Computed values

[PBEsol] Na4Ni5Pd (Cm): energy of mixing from Na2Pd3 and Na2Ni3 in the Immm structure = -1.162 meV/atom, Poisson's ratio (Hill average) = 0.309, longitudinal speed of sound in a polycrystal = 4.417 km/s, transverse speed of sound in a polycrystal = 2.321 km/s, elastic Debye temperature = 298.9 K